DFT results

Compound  Method  Remark  Segregation energy relative to the same defect in bulk CoSi2 (negative = favourable) [eV]
diffusion of the Co vacancy along the Σ11 (113)[1-10] symmetric tilt grain boundary in fluorite CoSi2  RPBE  not checked against measurements  -1.50